Simulation summary

Crystal; Symmetry; Case; Theory; Remark; Result
Ni4GaSn2Sb; I4/mmm; -; DFT-HSE06; doubtful: the k-mesh, or the interpolation on it, may be too coarse; density of states within about 0.2 eV of the Fermi energy 0.529 states/eV per atom
IrCuNi2Al4; R-3m; -; rSCAN; -; density of states within about 0.2 eV of the Fermi energy 0.288 states/eV per atom
Ca4Ni4Ga; C2/m; -; DFT (LDA); -; density of states within about 0.2 eV of the Fermi energy 0.556 states/eV per atom
BaCo2Si; P63/mmc; -; DFT (LDA); -; "density of states within about 0.2 eV of the Fermi energy 1.200 states/eV per atom; spin polarisation near the Fermi level -47.34 %; largest single-site spin moment (m_max) 0.595 μ_B; spin-orbit-induced magnetic anisotropy energy (positive for an easy axis) -0.024 meV per atom; MAE per unit volume (positive for easy-axis anisotropy) -0.203 MJ/m³; local orbital moment on the most magnetic species 0.027 μ_B"
V8Cr; I4/mmm; -; DFT (LDA); -; density of states within about 0.2 eV of the Fermi energy 1.588 states/eV per atom
Zr4RuAlC2; P-6m2; -; DFT-PBEsol; -; density of states within about 0.2 eV of the Fermi energy 0.600 states/eV per atom
Zr2S3; C2/m; uniaxial ε_[100] = -2.25%, ε⊥ = 0; DFT-PBEsol; -; "density of states within about 0.2 eV of the Fermi energy 0.431 states/eV per atom; elastic strain energy 5.448 meV per atom; uniaxial stress (tension positive) -3.981 GPa"
AuPb; P63/mmc; -; DFT-HSE06; -; "density of states within about 0.2 eV of the Fermi energy 0.344 states/eV per atom; average Fermi velocity 11.82 10⁵ m/s; Voigt–Reuss–Hill shear modulus 15.94 GPa; aggregate Young's modulus Y (VRH) 44.28 GPa; stiffness matrix element C11 77.22 GPa; stiffness matrix element C12 61.75 GPa"
Zr2I4BrCl; Pm; at 3 gigapascals; rev-vdW-DF2; -; density of states within about 0.2 eV of the Fermi energy 0.406 states/eV per atom
YTiZrIr2; I-4m2; -; TM; -; density of states within about 0.2 eV of the Fermi energy 0.887 states/eV per atom
NiAuPd3Ag; P-6m2; -; DFT-PBEsol; -; "density of states within about 0.2 eV of the Fermi energy 1.482 states/eV per atom; spin polarisation near the Fermi level -58.25 %; largest single-site spin moment (m_max) 0.674 μ_B"
V3CuN; Pm-3m; -; DFT (LDA); -; "density of states within about 0.2 eV of the Fermi energy 0.984 states/eV per atom; Voigt–Reuss–Hill shear modulus 102.1 GPa; aggregate Young's modulus Y (VRH) 269.9 GPa; stiffness matrix element C11 440.8 GPa; stiffness matrix element C12 158.0 GPa; stiffness matrix element C44 81.91 GPa"
RhGa2; P4/mmm; -; optB88-vdW; -; "density of states within about 0.2 eV of the Fermi energy 0.562 states/eV per atom; average Fermi velocity 5.381 10⁵ m/s"
B2 PdAl; -; -; DFT-HSE06; -; "density of states within about 0.2 eV of the Fermi energy 0.258 states/eV per atom; average Fermi velocity 12.74 10⁵ m/s"
Ti6NiAs2; P-62m; -; DFT-PBEsol; -; density of states within about 0.2 eV of the Fermi energy 0.794 states/eV per atom
Mn6Ge2P; P-62m; moments aligned ferromagnetically; DFT-r2SCAN; doubtful: it relaxed to a cell whose proportions differ from the given one's by over 8%; "density of states within about 0.2 eV of the Fermi energy 0.268 states/eV per atom; spin polarisation near the Fermi level -29.54 %; largest single-site spin moment (m_max) 3.356 μ_B"